ordered Mg0.5Zn0.5O (Pmc2_1)
functional: HSE
magnetic moment: 0.00 μB/atom

Mn3Fe (Immm), (100) surface plane
functional: r²SCAN
surface energy: 1.81 J/m2

potassium metatitanate (K2TiO3) (Pnma)
functional: r2SCAN+rVV10
formation energy: -2.58 eV/atom
expt.: K2TiO3 (Cmcm): formation enthalpy = -1610 kJ/mol

Ca8CrMo15O32 (C2/m)
functional: r2SCAN+U
volume: 13.5 Å³/atom

Li4Fe3Ti3Nb2O16 (P1)
functional: r²SCAN
shear modulus: 61 GPa
Young's modulus: 156 GPa

SrHf(BO3)2 (R-3)
functional: HSE
theoretical band gap: 7.09 eV

TiTa2Fe8Al (R3m)
functional: r²SCAN
shear modulus: 105 GPa
Young's modulus: 261 GPa

ZrGeTe4 (Cmc21), (041) surface
functional: r2SCAN+D4
surface energy: 0.23 J/m2

La11LuY12O24(O2)12 (Cm), (11-1) surface plane
functional: r²SCAN
surface energy: 0.98 J/m2

zinc-blende magnesium telluride
functional: derived from HSE06, and from the study of doping limits (r2SCAN+rVV10, against HSE06's band edges)
span between the two doping limits: 3.06 eV

Cu2HgGeTeS3 (Cm)
functional: HSE
volume: 22.2 Å³/atom

Sr3Ta4O12 (Im-3), (310) surface plane
functional: r2SCAN+rVV10
surface energy: 1.47 J/m2

Li2CaO2 (P-3m1)
functional: r²SCAN
volume: 10.4 Å³/atom

ThCo2Sn2 (P4/nmm), (112) surface plane
functional: RPBE
adsorption energy of H by RPBE: -0.45 eV
adsorption energy of OH by RPBE: -1.10 eV
adsorption energy of H less that of OH by RPBE: 0.65 eV

RuB26N27 (Cm)
functional: HSE
theoretical band gap: 2.08 eV

LaPd2GaSi (P4/nmm)
functional: r²SCAN
density: 7.89 g/cm³
energy above competing phases: -12 meV/atom
cohesive energy: 4.85 eV/atom
states at Fermi level: 0.66 per eV per atom

MnAu (P4/mmm)
functional: r²SCAN
mean energy of a set of vacancies: 0.96 eV

cubic nickel diphosphide (Pa-3), F interstitial (F_i)
functional: r²SCAN
binding energy of one added F atom: 0.25 eV
volume that one added F atom takes up: 13.7 Å³
change of the cell's net moment with one F atom added: 0.00 μB

Y4TiSi2O9F6 (Cmcm), (100) surface plane
functional: r2SCAN+rVV10
semilocal electron affinity: 4.14 eV
semilocal ionisation energy: 7.44 eV

zirconium germanate (ZrGeO4) (I4_1/amd)
functional: the study of doping limits (r2SCAN, against HSE06's band edges)
p-type doping limit above the valence-band top: 1.36 eV
n-type doping limit below the conduction-band bottom: 1.17 eV

Sr2Ru3O8 (C2/m), (110) surface
functional: r²SCAN
surface energy: 1.01 J/m2

Ti8Sn (I4/mmm)
functional: r2SCAN+rVV10
bulk modulus: 113 GPa

TaCu3 (P4/mmm)
functional: r²SCAN
volume: 13.1 Å³/atom

ordered Gd3Ga0.875Al0.125O6 (Cm)
functional: HSE
theoretical band gap: 5.35 eV